With r2SCAN-D4/SMD//B3LYP-D4, we obtain for the aqueous cleavage of the Si-O bond of Si(OSiH3)(OH)F-OSiH3 (a cluster model of SiO2) by two HF (3 further explicit waters, etchant at 1 mol/L, its parts already together, associative path) (remark: this method missed its lab check; the change with temperature is unreliable) a lg(k/s⁻¹) per bond from Eyring theory at 80 °C and c(preassociated etchant) = 1 mol/L of 4.7.